compound & system & theory & remark & result \\
\hline
amorphous SiO2 with 4.1 OH per nm² & reaction O-H* + HfCl4 → O-HfCl3* + HCl at a full inhibitor layer of (dimethylamino)dimethyl(octyl)silane (bound by SiMe2(nOct)(NMe2) + H* → SiC10H23* + C2H7N; 2.8 per nm²), 1.45 nm² cell & optB88-vdW//r²SCAN+rVV10 & not checked against measurements; one patch of a glass that a learned potential made; the slab has a lower form & transition-state energy relative to the separated reactants 1.63 eV; activation energy Ea referenced to the adsorbed state 2.45 eV; change in transition-state energy on inhibition, inhibited minus uninhibited, most favourable site on each surface 2.32 eV; reaction energy from the separated reactants to the adsorbed products 1.52 eV; ΔEr for non-interacting reactants going to non-interacting products 1.03 eV \\
bare TiN(100) & reaction [C4H9S]* + InMe3 → Me* + [C4H9S]InMe2 (InMe3 = trimethylindium) at a full inhibitor layer of butanethiol (bound by BuSH → C4H9S* + ½ H2; 5.6 per nm²), 1.78 nm² cell & r²SCAN+rVV10 & not checked against measurements; from a constrained structure, not a true saddle; the constraint may raise the top; the reference layer relaxed to a lower form & transition-state energy relative to the separated reactants 1.57 eV \\
bare W(110) & reaction [C6H5FN]* + MoCl5 → Cl* + [C6H5FN]MoCl4* at a full inhibitor layer of FC6H4NH2 (bound by FC6H4NH2 → C6H5NF* + ½ H2; 2.7 per nm²), 1.48 nm² cell & optB88-vdW//r²SCAN+rVV10 & not checked against measurements; from a constrained structure, not a true saddle & transition-state energy relative to the separated reactants -0.58 eV \\
bare Ru(0001) & reaction HfCp(NMe2)3 → C11H22HfN3* + H* (by C-H scission; HfCp(NMe2)3 = (cyclopentadienyl)tris(dimethylamido)hafnium) at a full inhibitor layer of butyltrihydroxysilane (bound by Si(nBu)(OH)3 → SiC4H11O3* + ½ H2; 5.1 per nm²), less one molecule per cell,, 1.57 nm² cell & rev-vdW-DF2//r²SCAN+rVV10 & not checked against measurements; a higher saddle may lie on the way; an unconfirmed saddle; the reference layer relaxed to a lower form & transition-state energy relative to the separated reactants 2.43 eV; activation energy Ea referenced to the adsorbed state 3.04 eV; change in transition-state energy on inhibition, inhibited minus uninhibited, most favourable site on each surface 4.76 eV \\
bare (111) face of copper & reaction [C4H7O2]* + Ru(EtCp)2 → EtCp* + [C4H7O2]Ru(EtCp)* (Ru(EtCp)2 = bis(ethylcyclopentadienyl)ruthenium) at a full inhibitor layer of butanoic acid (bound by nPrCOOH → C4H7O2* + ½ H2; 6.1 per nm²), less one molecule per cell,, supercell area of 1.48 nm² & optB88-vdW//r²SCAN+rVV10 & not checked against measurements; a surface atom is drawn up, over an unknown barrier; from a constrained structure, not a true saddle & transition-state energy relative to the separated reactants 4.84 eV; activation energy Ea referenced to the adsorbed state 5.59 eV \\
HfO₂ (amorphous, bare surface) & reaction Mo(PhEt)2 → Mo(PhEt)* + PhEt (Mo(PhEt)2 = bis(ethylbenzene)molybdenum), supercell area of 1.19 nm² & r²SCAN+rVV10 & this method missed its lab check on barriers; a higher saddle may lie on the way; a lower path may exist; an unconfirmed saddle; one patch of a glass that a learned potential made & transition-state energy relative to the separated reactants 0.11 eV \\
Al₂O₃ (amorphous, bare surface) & reaction Mo(PhEt)2 → Mo(PhEt)* + PhEt (Mo(PhEt)2 = bis(ethylbenzene)molybdenum), supercell area of 1.11 nm² & rev-vdW-DF2//r²SCAN+rVV10 & r2SCAN+rVV10 missed its lab check on barriers; a lower path may exist; from a constrained structure, not a true saddle; one patch of a glass that a learned potential made & transition-state energy relative to the separated reactants -0.31 eV \\